Relaxed structures from a DFT study of the etch step *OH + *OH → *O + H2O(g) (H2O forming from OH and a neighbouring OH; once the site has reacted with 2 HF) on bare rutile SnO2(110)

They can include metastable forms, forms that only their symmetry keeps from distorting, and reference structures, such as a clean host or a free molecule. Many lattices were held, and may come from another functional. Learned potentials proposed many of the starting structures, and made any amorphous part.

A slab (96 O and 48 Sn atoms), relaxed in r2SCAN+rVV10 with the first 72 atoms held:
144
Lattice="11.7086 0 0 4.0184 10.9974 0 0 0 25" pbc="T T F"
O 7.163 0.916 6
O 9.784 2.749 6
O 12.405 4.582 6
O 3.318 6.415 6
O 5.939 8.248 6
O 8.56 10.081 6
Sn 5.852 0 7.164
Sn 8.473 1.833 7.164
Sn 11.095 3.666 7.164
Sn 13.716 5.498 7.164
Sn 4.628 7.331 7.164
Sn 7.25 9.164 7.164
O 9.682 0.104 7.285
O 4.644 1.728 7.286
O 12.303 1.937 7.285
O 7.265 3.561 7.286
O 3.216 3.77 7.285
O 9.886 5.394 7.286
O 5.837 5.603 7.285
O 12.507 7.226 7.286
O 8.458 7.436 7.285
O 3.42 9.059 7.286
O 11.079 9.269 7.285
O 6.041 10.892 7.286
Sn 11.706 0 7.57
Sn 2.619 1.833 7.57
Sn 5.24 3.666 7.57
Sn 7.861 5.498 7.57
Sn 10.482 7.331 7.57
Sn 13.104 9.164 7.57
O 7.163 0.916 8.616
O 9.784 2.749 8.616
O 12.405 4.582 8.616
O 3.318 6.415 8.616
O 5.939 8.248 8.616
O 8.56 10.08 8.616
O 11.706 0 9.556
O 2.619 1.833 9.556
O 5.24 3.666 9.556
O 7.861 5.499 9.556
O 10.482 7.332 9.556
O 13.103 9.165 9.556
Sn 7.163 0.916 10.634
Sn 9.784 2.749 10.634
Sn 12.405 4.582 10.634
Sn 3.317 6.415 10.634
Sn 5.939 8.248 10.634
Sn 8.56 10.081 10.634
O 9.226 0.756 10.745
O 5.099 1.077 10.744
O 11.847 2.589 10.745
O 7.72 2.91 10.744
O 2.76 4.421 10.745
O 10.341 4.743 10.744
O 5.381 6.254 10.745
O 12.962 6.576 10.744
O 8.002 8.087 10.745
O 3.875 8.409 10.744
O 10.623 9.92 10.745
O 6.496 10.242 10.744
Sn 1.308 0.916 10.898
Sn 3.929 2.749 10.898
Sn 6.551 4.582 10.898
Sn 9.172 6.415 10.898
Sn 11.793 8.248 10.898
Sn 14.414 10.081 10.898
O 11.706 0 12.166
O 2.619 1.833 12.166
O 5.24 3.666 12.166
O 7.861 5.498 12.166
O 10.482 7.331 12.166
O 13.104 9.164 12.166
O 7.163 0.917 12.721
O 9.784 2.75 12.721
O 12.405 4.583 12.721
O 3.318 6.416 12.721
O 5.939 8.249 12.721
O 8.56 10.082 12.721
Sn 5.852 0.001 13.991
Sn 8.473 1.834 13.992
Sn 11.094 3.667 13.992
Sn 13.716 5.499 13.991
Sn 4.628 7.333 13.992
Sn 7.249 9.165 13.992
O 9.642 0.162 14.147
O 4.683 1.673 14.147
O 12.264 1.995 14.147
O 7.304 3.506 14.147
O 3.176 3.827 14.147
O 9.925 5.339 14.147
O 5.797 5.66 14.147
O 12.546 7.172 14.147
O 8.418 7.493 14.147
O 3.459 9.005 14.148
O 11.04 9.326 14.147
O 6.08 10.837 14.148
Sn 11.706 0.001 14.258
Sn 2.619 1.834 14.258
Sn 5.24 3.667 14.258
Sn 7.861 5.5 14.258
Sn 10.482 7.333 14.258
Sn 13.103 9.165 14.258
O 7.162 0.918 15.337
O 9.784 2.75 15.337
O 12.405 4.584 15.337
O 3.317 6.416 15.337
O 5.939 8.249 15.337
O 8.56 10.082 15.337
O 11.707 0.002 16.283
O 2.619 1.835 16.282
O 5.241 3.668 16.282
O 7.861 5.501 16.283
O 10.482 7.334 16.282
O 13.104 9.166 16.282
Sn 7.163 0.92 17.325
Sn 9.784 2.753 17.324
Sn 12.405 4.587 17.324
Sn 3.318 6.419 17.324
Sn 5.939 8.251 17.324
Sn 8.56 10.085 17.324
O 9.188 0.814 17.615
O 5.137 1.025 17.616
O 11.809 2.647 17.614
O 7.759 2.858 17.616
O 2.722 4.48 17.614
O 10.38 4.691 17.616
O 5.343 6.313 17.615
O 13.001 6.524 17.616
O 7.964 8.146 17.616
O 3.914 8.357 17.616
O 10.585 9.979 17.615
O 6.535 10.19 17.615
Sn 1.308 0.92 17.74
Sn 3.929 2.753 17.738
Sn 6.551 4.586 17.74
Sn 9.172 6.419 17.74
Sn 11.793 8.252 17.738
Sn 14.414 10.084 17.741
O 11.706 0.004 18.911
O 2.619 1.837 18.91
O 5.239 3.669 18.91
O 7.861 5.503 18.911
O 10.483 7.336 18.91
O 13.103 9.168 18.911

A slab (1 F, 1 H, 96 O and 48 Sn atoms), relaxed in r2SCAN+rVV10 with the first 72 atoms held:
146
Lattice="11.7086 0 0 4.0184 10.9974 0 0 0 25" pbc="T T F"
O 7.163 0.916 6
O 9.784 2.749 6
O 12.405 4.582 6
O 3.318 6.415 6
O 5.939 8.248 6
O 8.56 10.081 6
Sn 5.852 0 7.164
Sn 8.473 1.833 7.164
Sn 11.095 3.666 7.164
Sn 13.716 5.498 7.164
Sn 4.628 7.331 7.164
Sn 7.25 9.164 7.164
O 9.682 0.104 7.285
O 4.644 1.728 7.286
O 12.303 1.937 7.285
O 7.265 3.561 7.286
O 3.216 3.77 7.285
O 9.886 5.394 7.286
O 5.837 5.603 7.285
O 12.507 7.226 7.286
O 8.458 7.436 7.285
O 3.42 9.059 7.286
O 11.079 9.269 7.285
O 6.041 10.892 7.286
Sn 11.706 0 7.57
Sn 2.619 1.833 7.57
Sn 5.24 3.666 7.57
Sn 7.861 5.498 7.57
Sn 10.482 7.331 7.57
Sn 13.104 9.164 7.57
O 7.163 0.916 8.616
O 9.784 2.749 8.616
O 12.405 4.582 8.616
O 3.318 6.415 8.616
O 5.939 8.248 8.616
O 8.56 10.08 8.616
O 11.706 0 9.556
O 2.619 1.833 9.556
O 5.24 3.666 9.556
O 7.861 5.499 9.556
O 10.482 7.332 9.556
O 13.103 9.165 9.556
Sn 7.163 0.916 10.634
Sn 9.784 2.749 10.634
Sn 12.405 4.582 10.634
Sn 3.317 6.415 10.634
Sn 5.939 8.248 10.634
Sn 8.56 10.081 10.634
O 9.226 0.756 10.745
O 5.099 1.077 10.744
O 11.847 2.589 10.745
O 7.72 2.91 10.744
O 2.76 4.421 10.745
O 10.341 4.743 10.744
O 5.381 6.254 10.745
O 12.962 6.576 10.744
O 8.002 8.087 10.745
O 3.875 8.409 10.744
O 10.623 9.92 10.745
O 6.496 10.242 10.744
Sn 1.308 0.916 10.898
Sn 3.929 2.749 10.898
Sn 6.551 4.582 10.898
Sn 9.172 6.415 10.898
Sn 11.793 8.248 10.898
Sn 14.414 10.081 10.898
O 11.706 0 12.166
O 2.619 1.833 12.166
O 5.24 3.666 12.166
O 7.861 5.498 12.166
O 10.482 7.331 12.166
O 13.104 9.164 12.166
O 7.163 0.919 12.718
O 9.783 2.75 12.722
O 12.403 4.582 12.718
O 3.327 6.449 12.729
O 5.926 8.266 12.748
O 8.525 10.083 12.729
Sn 8.468 1.838 13.992
Sn 11.092 3.673 13.992
Sn 2.012 5.506 13.976
Sn 9.862 10.995 13.975
O 9.643 0.166 14.148
O 4.685 1.678 14.15
O 12.259 1.995 14.148
O 3.179 3.832 14.109
O 5.8 5.659 14.144
Sn 4.642 7.346 14.055
O 8.419 7.489 14.145
Sn 7.231 9.156 14.055
O 11.034 9.325 14.109
Sn 2.623 1.847 14.234
O 7.302 3.506 14.153
O 9.925 5.34 14.153
O 12.541 7.171 14.151
O 3.451 9.02 14.197
Sn 13.089 9.166 14.234
O 6.067 10.85 14.197
Sn 11.7 0.009 14.25
Sn 5.237 3.674 14.26
Sn 7.858 5.504 14.262
Sn 10.476 7.337 14.26
O 7.172 0.904 15.336
O 9.787 2.745 15.338
O 12.414 4.569 15.336
O 3.309 6.378 15.329
O 8.598 10.076 15.328
O 5.951 8.231 15.424
O 2.613 1.939 16.248
O 13.007 9.207 16.248
O 11.651 0.08 16.312
O 5.23 3.681 16.286
O 7.869 5.489 16.287
O 10.473 7.347 16.286
Sn 7.17 0.915 17.324
Sn 9.769 2.774 17.32
Sn 12.407 4.576 17.325
Sn 3.307 6.419 17.314
Sn 8.563 10.093 17.314
O 3.834 8.375 17.394
O 6.544 10.269 17.394
Sn 5.921 8.277 17.512
Sn 1.367 0.954 17.61
O 5.14 1.037 17.587
O 7.752 2.851 17.611
O 10.388 4.694 17.611
O 5.303 6.305 17.618
O 12.988 6.525 17.588
O 7.985 8.179 17.618
Sn 14.36 10.04 17.61
O 9.22 0.817 17.656
O 11.794 2.617 17.658
O 2.71 4.479 17.657
Sn 6.535 4.607 17.742
Sn 9.156 6.44 17.742
O 10.589 9.989 17.656
Sn 3.945 2.767 17.752
Sn 11.773 8.242 17.753
O 2.612 1.811 18.883
O 5.262 3.65 18.926
O 7.866 5.494 18.907
O 10.491 7.308 18.926
O 13.128 9.167 18.884
O 4.087 10.899 18.906
F 5.657 8.659 19.422
H 4.567 10.211 19.416

A slab (2 F, 2 H, 96 O and 48 Sn atoms), relaxed in r2SCAN+rVV10 with the first 72 atoms held:
148
Lattice="11.7086 0 0 4.0184 10.9974 0 0 0 25" pbc="T T F"
O 7.163 0.916 6
O 9.784 2.749 6
O 12.405 4.582 6
O 3.318 6.415 6
O 5.939 8.248 6
O 8.56 10.081 6
Sn 5.852 0 7.164
Sn 8.473 1.833 7.164
Sn 11.095 3.666 7.164
Sn 13.716 5.498 7.164
Sn 4.628 7.331 7.164
Sn 7.25 9.164 7.164
O 9.682 0.104 7.285
O 4.644 1.728 7.286
O 12.303 1.937 7.285
O 7.265 3.561 7.286
O 3.216 3.77 7.285
O 9.886 5.394 7.286
O 5.837 5.603 7.285
O 12.507 7.226 7.286
O 8.458 7.436 7.285
O 3.42 9.059 7.286
O 11.079 9.269 7.285
O 6.041 10.892 7.286
Sn 11.706 0 7.57
Sn 2.619 1.833 7.57
Sn 5.24 3.666 7.57
Sn 7.861 5.498 7.57
Sn 10.482 7.331 7.57
Sn 13.104 9.164 7.57
O 7.163 0.916 8.616
O 9.784 2.749 8.616
O 12.405 4.582 8.616
O 3.318 6.415 8.616
O 5.939 8.248 8.616
O 8.56 10.08 8.616
O 11.706 0 9.556
O 2.619 1.833 9.556
O 5.24 3.666 9.556
O 7.861 5.499 9.556
O 10.482 7.332 9.556
O 13.103 9.165 9.556
Sn 7.163 0.916 10.634
Sn 9.784 2.749 10.634
Sn 12.405 4.582 10.634
Sn 3.317 6.415 10.634
Sn 5.939 8.248 10.634
Sn 8.56 10.081 10.634
O 9.226 0.756 10.745
O 5.099 1.077 10.744
O 11.847 2.589 10.745
O 7.72 2.91 10.744
O 2.76 4.421 10.745
O 10.341 4.743 10.744
O 5.381 6.254 10.745
O 12.962 6.576 10.744
O 8.002 8.087 10.745
O 3.875 8.409 10.744
O 10.623 9.92 10.745
O 6.496 10.242 10.744
Sn 1.308 0.916 10.898
Sn 3.929 2.749 10.898
Sn 6.551 4.582 10.898
Sn 9.172 6.415 10.898
Sn 11.793 8.248 10.898
Sn 14.414 10.081 10.898
O 11.706 0 12.166
O 2.619 1.833 12.166
O 5.24 3.666 12.166
O 7.861 5.498 12.166
O 10.482 7.331 12.166
O 13.104 9.164 12.166
O 7.161 0.918 12.716
O 9.818 2.748 12.73
O 12.414 4.564 12.745
O 3.316 6.416 12.734
O 5.928 8.268 12.745
O 8.523 10.084 12.731
Sn 8.475 1.84 13.976
Sn 13.705 5.491 14.036
Sn 4.635 7.342 14.035
Sn 9.865 10.993 13.976
O 9.637 0.159 14.146
O 4.685 1.676 14.148
O 7.309 3.508 14.115
Sn 11.11 3.681 14.055
O 5.806 5.663 14.144
O 12.536 7.17 14.146
Sn 7.231 9.152 14.056
O 11.032 9.325 14.113
Sn 2.629 1.838 14.229
O 12.272 1.984 14.199
Sn 5.253 3.675 14.232
O 3.186 3.817 14.16
O 9.924 5.343 14.152
O 8.418 7.49 14.151
O 3.446 9.015 14.161
Sn 13.088 9.158 14.232
O 6.069 10.849 14.201
Sn 15.712 10.995 14.229
Sn 7.863 5.501 14.264
Sn 10.478 7.332 14.264
O 7.161 0.918 15.336
O 9.755 2.744 15.33
O 3.317 6.416 15.318
O 8.586 10.089 15.331
O 12.402 4.58 15.427
O 5.939 8.252 15.427
O 5.33 3.65 16.247
O 13.01 9.187 16.247
O 2.675 1.854 16.278
O 7.873 5.48 16.29
O 10.468 7.356 16.29
O 15.666 10.983 16.278
Sn 7.161 0.92 17.326
Sn 9.762 2.764 17.311
Sn 3.316 6.418 17.3
Sn 8.578 10.073 17.312
O 2.792 4.462 17.427
O 3.84 8.375 17.426
Sn 1.306 0.92 17.515
O 11.777 2.533 17.486
Sn 12.419 4.562 17.519
Sn 5.921 8.276 17.518
O 6.562 10.304 17.485
O 9.214 0.805 17.632
O 5.108 1.035 17.632
Sn 4 2.814 17.612
O 10.362 4.663 17.601
O 5.315 6.303 17.603
O 13.025 6.534 17.602
O 7.978 8.174 17.603
Sn 14.34 10.023 17.612
O 7.747 2.842 17.65
Sn 9.17 6.419 17.739
O 10.593 9.995 17.651
Sn 6.554 4.618 17.757
Sn 11.786 8.219 17.757
O 2.536 1.925 18.89
O 5.236 3.649 18.895
O 7.857 5.524 18.923
O 10.483 7.313 18.923
O 13.102 9.192 18.895
O 4.097 10.91 18.889
H 2.048 2.62 19.385
F 12.679 4.175 19.431
F 5.661 8.663 19.43
H 4.587 10.213 19.382

A slab (2 F, 2 H, 96 O and 48 Sn atoms), relaxed in r2SCAN+rVV10 with the first 72 atoms held:
148
Lattice="11.7086 0 0 4.0184 10.9974 0 0 0 25" pbc="T T F"
O 7.163 0.916 6
O 9.784 2.749 6
O 12.405 4.582 6
O 3.318 6.415 6
O 5.939 8.248 6
O 8.56 10.081 6
Sn 5.852 0 7.164
Sn 8.473 1.833 7.164
Sn 11.095 3.666 7.164
Sn 13.716 5.498 7.164
Sn 4.628 7.331 7.164
Sn 7.25 9.164 7.164
O 9.682 0.104 7.285
O 4.644 1.728 7.286
O 12.303 1.937 7.285
O 7.265 3.561 7.286
O 3.216 3.77 7.285
O 9.886 5.394 7.286
O 5.837 5.603 7.285
O 12.507 7.226 7.286
O 8.458 7.436 7.285
O 3.42 9.059 7.286
O 11.079 9.269 7.285
O 6.041 10.892 7.286
Sn 11.706 0 7.57
Sn 2.619 1.833 7.57
Sn 5.24 3.666 7.57
Sn 7.861 5.498 7.57
Sn 10.482 7.331 7.57
Sn 13.104 9.164 7.57
O 7.163 0.916 8.616
O 9.784 2.749 8.616
O 12.405 4.582 8.616
O 3.318 6.415 8.616
O 5.939 8.248 8.616
O 8.56 10.08 8.616
O 11.706 0 9.556
O 2.619 1.833 9.556
O 5.24 3.666 9.556
O 7.861 5.499 9.556
O 10.482 7.332 9.556
O 13.103 9.165 9.556
Sn 7.163 0.916 10.634
Sn 9.784 2.749 10.634
Sn 12.405 4.582 10.634
Sn 3.317 6.415 10.634
Sn 5.939 8.248 10.634
Sn 8.56 10.081 10.634
O 9.226 0.756 10.745
O 5.099 1.077 10.744
O 11.847 2.589 10.745
O 7.72 2.91 10.744
O 2.76 4.421 10.745
O 10.341 4.743 10.744
O 5.381 6.254 10.745
O 12.962 6.576 10.744
O 8.002 8.087 10.745
O 3.875 8.409 10.744
O 10.623 9.92 10.745
O 6.496 10.242 10.744
Sn 1.308 0.916 10.898
Sn 3.929 2.749 10.898
Sn 6.551 4.582 10.898
Sn 9.172 6.415 10.898
Sn 11.793 8.248 10.898
Sn 14.414 10.081 10.898
O 11.706 0 12.166
O 2.619 1.833 12.166
O 5.24 3.666 12.166
O 7.861 5.498 12.166
O 10.482 7.331 12.166
O 13.104 9.164 12.166
O 7.132 0.92 12.725
O 9.786 2.751 12.72
O 12.403 4.58 12.72
O 3.324 6.444 12.725
O 5.936 8.293 12.752
O 8.518 10.098 12.752
Sn 8.461 1.835 13.976
Sn 11.087 3.675 13.993
Sn 13.717 5.51 13.977
Sn 4.643 7.351 14.034
Sn 9.846 10.989 14.034
O 9.639 0.164 14.114
O 3.173 3.83 14.114
O 5.804 5.666 14.107
O 8.421 7.488 14.146
Sn 7.246 9.169 14.104
O 11.031 9.321 14.108
Sn 11.688 0.007 14.23
O 4.674 1.692 14.192
Sn 2.618 1.851 14.23
O 12.26 1.998 14.156
O 7.304 3.511 14.152
Sn 5.241 3.689 14.233
O 9.924 5.34 14.156
O 12.54 7.172 14.152
O 3.442 9.018 14.192
Sn 13.081 9.171 14.233
O 6.059 10.865 14.227
Sn 7.856 5.51 14.263
Sn 10.473 7.341 14.263
O 7.21 0.899 15.327
O 9.795 2.734 15.339
O 12.415 4.565 15.339
O 3.318 6.364 15.327
O 5.937 8.205 15.405
O 8.6 10.067 15.406
O 5.23 3.789 16.247
O 12.991 9.216 16.247
O 11.57 0.104 16.28
O 2.567 1.997 16.28
O 7.863 5.494 16.289
O 10.486 7.328 16.289
Sn 7.165 0.929 17.313
Sn 9.775 2.765 17.322
Sn 12.394 4.595 17.323
Sn 3.305 6.417 17.313
O 6.47 10.279 17.252
O 5.145 1.121 17.357
O 3.818 8.38 17.356
Sn 1.31 0.914 17.52
Sn 5.907 8.289 17.483
Sn 8.531 10.126 17.484
Sn 4.001 2.807 17.612
O 7.754 2.865 17.594
O 10.385 4.681 17.619
O 12.993 6.528 17.594
O 7.946 8.168 17.572
Sn 14.336 10.033 17.613
O 9.219 0.826 17.688
O 11.831 2.612 17.699
O 2.697 4.452 17.688
O 5.291 6.314 17.657
Sn 9.136 6.466 17.735
O 10.599 10.026 17.657
Sn 6.549 4.627 17.755
Sn 11.751 8.265 17.754
O 2.683 1.721 18.885
O 5.249 3.633 18.892
O 7.882 5.492 18.921
O 10.482 7.31 18.921
O 13.131 9.145 18.892
O 4.099 10.898 18.885
H 3.188 1.002 19.341
H 4.604 10.176 19.339
F 5.6 8.729 19.382
F 8.227 10.566 19.384

A slab (2 F, 2 H, 96 O and 48 Sn atoms), relaxed in r2SCAN+rVV10 with the first 72 atoms held:
148
Lattice="11.7086 0 0 4.0184 10.9974 0 0 0 27.5" pbc="T T F"
O 7.163 0.916 6
O 9.784 2.749 6
O 12.405 4.582 6
O 3.318 6.415 6
O 5.939 8.248 6
O 8.56 10.081 6
Sn 5.852 0 7.164
Sn 8.473 1.833 7.164
Sn 11.095 3.666 7.164
Sn 13.716 5.498 7.164
Sn 4.628 7.331 7.164
Sn 7.25 9.164 7.164
O 9.682 0.104 7.285
O 4.644 1.728 7.286
O 12.303 1.937 7.285
O 7.265 3.561 7.286
O 3.216 3.77 7.285
O 9.886 5.394 7.286
O 5.837 5.603 7.285
O 12.507 7.226 7.286
O 8.458 7.436 7.285
O 3.42 9.059 7.286
O 11.079 9.269 7.285
O 6.041 10.892 7.286
Sn 11.706 0 7.57
Sn 2.619 1.833 7.57
Sn 5.24 3.666 7.57
Sn 7.861 5.498 7.57
Sn 10.482 7.331 7.57
Sn 13.104 9.164 7.57
O 7.163 0.916 8.616
O 9.784 2.749 8.616
O 12.405 4.582 8.616
O 3.318 6.415 8.616
O 5.939 8.248 8.616
O 8.56 10.08 8.616
O 11.706 0 9.556
O 2.619 1.833 9.556
O 5.24 3.666 9.556
O 7.861 5.499 9.556
O 10.482 7.332 9.556
O 13.103 9.165 9.556
Sn 7.163 0.916 10.634
Sn 9.784 2.749 10.634
Sn 12.405 4.582 10.634
Sn 3.317 6.415 10.634
Sn 5.939 8.248 10.634
Sn 8.56 10.081 10.634
O 9.226 0.756 10.745
O 5.099 1.077 10.744
O 11.847 2.589 10.745
O 7.72 2.91 10.744
O 2.76 4.421 10.745
O 10.341 4.743 10.744
O 5.381 6.254 10.745
O 12.962 6.576 10.744
O 8.002 8.087 10.745
O 3.875 8.409 10.744
O 10.623 9.92 10.745
O 6.496 10.242 10.744
Sn 1.308 0.916 10.898
Sn 3.929 2.749 10.898
Sn 6.551 4.582 10.898
Sn 9.172 6.415 10.898
Sn 11.793 8.248 10.898
Sn 14.414 10.081 10.898
O 11.706 0 12.166
O 2.619 1.833 12.166
O 5.24 3.666 12.166
O 7.861 5.498 12.166
O 10.482 7.331 12.166
O 13.104 9.164 12.166
O 7.172 0.912 12.714
O 9.814 2.756 12.729
O 12.407 4.571 12.747
O 3.295 6.44 12.732
O 5.919 8.278 12.737
O 8.521 10.095 12.726
Sn 5.848 0.001 13.975
Sn 8.476 1.844 13.971
Sn 13.701 5.491 14.044
Sn 4.631 7.338 14.018
Sn 7.234 9.159 14.038
O 4.695 1.679 14.131
O 7.306 3.509 14.141
Sn 11.109 3.686 14.058
O 3.189 3.832 14.109
O 5.799 5.661 14.122
O 8.413 7.494 14.127
O 11.028 9.326 14.088
Sn 11.7 0.005 14.245
O 9.649 0.16 14.166
Sn 2.633 1.852 14.212
O 12.264 1.98 14.194
O 9.918 5.345 14.165
O 12.532 7.172 14.156
O 3.448 9.024 14.21
Sn 13.081 9.161 14.213
O 6.064 10.849 14.21
Sn 5.244 3.677 14.258
Sn 7.854 5.507 14.258
Sn 10.47 7.337 14.263
O 7.18 0.904 15.331
O 9.772 2.717 15.325
O 3.333 6.408 15.318
O 8.591 10.079 15.327
O 12.416 4.56 15.436
O 5.945 8.231 15.393
O 2.684 1.928 16.212
O 12.956 9.217 16.219
O 5.267 3.678 16.283
O 7.822 5.53 16.28
O 10.429 7.395 16.286
O 11.669 0.028 16.365
Sn 7.159 0.921 17.32
Sn 9.76 2.781 17.301
Sn 3.301 6.43 17.301
Sn 8.56 10.102 17.312
O 3.843 8.406 17.409
O 6.52 10.277 17.393
Sn 1.408 1.014 17.502
O 2.768 4.496 17.533
Sn 12.4 4.593 17.549
O 10.329 4.692 17.476
O 13.008 6.588 17.492
Sn 5.926 8.273 17.452
Sn 14.295 10.014 17.522
O 5.129 1.047 17.59
O 11.754 2.545 17.604
O 7.748 2.845 17.611
O 9.225 0.812 17.681
Sn 6.538 4.616 17.742
O 5.3 6.335 17.653
Sn 9.156 6.423 17.731
O 7.964 8.196 17.653
O 10.586 9.997 17.668
Sn 3.955 2.809 17.752
Sn 11.758 8.224 17.76
O 2.601 1.813 18.845
O 5.28 3.656 18.936
O 7.851 5.515 18.909
O 10.462 7.319 18.925
O 13.128 9.191 18.871
O 4.209 10.744 19.071
H 4.816 9.884 19.337
F 5.585 8.794 19.411
F 12.375 4.569 19.475
H 11.626 0.199 19.883

A slab (2 F, 95 O and 48 Sn atoms), relaxed in r2SCAN+rVV10 with the first 72 atoms held:
145
Lattice="11.7086 0 0 4.0184 10.9974 0 0 0 27.5" pbc="T T F"
O 7.163 0.916 6
O 9.784 2.749 6
O 12.405 4.582 6
O 3.318 6.415 6
O 5.939 8.248 6
O 8.56 10.081 6
Sn 5.852 0 7.164
Sn 8.473 1.833 7.164
Sn 11.095 3.666 7.164
Sn 13.716 5.498 7.164
Sn 4.628 7.331 7.164
Sn 7.25 9.164 7.164
O 9.682 0.104 7.285
O 4.644 1.728 7.286
O 12.303 1.937 7.285
O 7.265 3.561 7.286
O 3.216 3.77 7.285
O 9.886 5.394 7.286
O 5.837 5.603 7.285
O 12.507 7.226 7.286
O 8.458 7.436 7.285
O 3.42 9.059 7.286
O 11.079 9.269 7.285
O 6.041 10.892 7.286
Sn 11.706 0 7.57
Sn 2.619 1.833 7.57
Sn 5.24 3.666 7.57
Sn 7.861 5.498 7.57
Sn 10.482 7.331 7.57
Sn 13.104 9.164 7.57
O 7.163 0.916 8.616
O 9.784 2.749 8.616
O 12.405 4.582 8.616
O 3.318 6.415 8.616
O 5.939 8.248 8.616
O 8.56 10.08 8.616
O 11.706 0 9.556
O 2.619 1.833 9.556
O 5.24 3.666 9.556
O 7.861 5.499 9.556
O 10.482 7.332 9.556
O 13.103 9.165 9.556
Sn 7.163 0.916 10.634
Sn 9.784 2.749 10.634
Sn 12.405 4.582 10.634
Sn 3.317 6.415 10.634
Sn 5.939 8.248 10.634
Sn 8.56 10.081 10.634
O 9.226 0.756 10.745
O 5.099 1.077 10.744
O 11.847 2.589 10.745
O 7.72 2.91 10.744
O 2.76 4.421 10.745
O 10.341 4.743 10.744
O 5.381 6.254 10.745
O 12.962 6.576 10.744
O 8.002 8.087 10.745
O 3.875 8.409 10.744
O 10.623 9.92 10.745
O 6.496 10.242 10.744
Sn 1.308 0.916 10.898
Sn 3.929 2.749 10.898
Sn 6.551 4.582 10.898
Sn 9.172 6.415 10.898
Sn 11.793 8.248 10.898
Sn 14.414 10.081 10.898
O 11.706 0 12.166
O 2.619 1.833 12.166
O 5.24 3.666 12.166
O 7.861 5.498 12.166
O 10.482 7.331 12.166
O 13.104 9.164 12.166
O 7.14 0.935 12.715
O 9.831 2.74 12.73
O 12.425 4.549 12.747
O 3.332 6.385 12.735
O 5.929 8.275 12.747
O 8.519 10.09 12.733
Sn 8.479 1.836 13.974
Sn 13.704 5.493 14.039
Sn 4.639 7.34 14.042
Sn 9.865 10.991 13.979
O 9.624 0.152 14.105
O 7.321 3.51 14.085
Sn 11.111 3.678 14.065
O 9.929 5.341 14.137
O 5.815 5.665 14.13
O 12.541 7.172 14.133
O 8.422 7.49 14.148
O 3.439 8.996 14.108
Sn 7.232 9.147 14.066
O 11.034 9.327 14.124
O 4.668 1.679 14.2
Sn 2.62 1.834 14.244
O 12.282 1.978 14.228
Sn 5.269 3.681 14.197
O 3.189 3.802 14.229
O 6.075 10.86 14.229
Sn 15.699 10.976 14.198
Sn 7.872 5.501 14.262
Sn 10.485 7.33 14.254
Sn 13.093 9.157 14.259
O 7.149 0.929 15.334
O 9.761 2.727 15.334
O 3.32 6.407 15.32
O 8.572 10.113 15.329
O 12.411 4.58 15.422
O 5.925 8.27 15.436
O 5.416 3.658 16.192
O 15.607 10.898 16.192
O 7.891 5.47 16.28
O 10.495 7.34 16.268
O 13.051 9.188 16.281
O 2.638 1.825 16.444
Sn 7.168 0.916 17.327
Sn 9.784 2.73 17.325
Sn 3.329 6.405 17.308
Sn 8.576 10.062 17.311
Sn 1.15 0.785 17.449
O 11.825 2.544 17.455
Sn 4.099 2.863 17.457
O 2.801 4.424 17.457
Sn 12.41 4.569 17.522
O 5.331 6.246 17.505
O 13.044 6.529 17.548
O 8.007 8.154 17.485
O 3.862 8.343 17.512
O 9.193 0.791 17.618
O 5.093 1.044 17.643
O 10.348 4.644 17.55
Sn 5.938 8.239 17.557
O 10.583 9.999 17.635
O 6.572 10.297 17.583
O 7.754 2.844 17.651
Sn 9.19 6.414 17.717
Sn 11.799 8.214 17.73
Sn 6.604 4.628 17.766
Sn 14.364 10.009 17.765
O 4.039 10.989 18.838
O 5.236 3.625 18.855
O 7.889 5.534 18.928
O 10.497 7.307 18.895
O 13.049 9.162 18.943
F 12.57 4.33 19.431
F 5.951 8.27 19.476
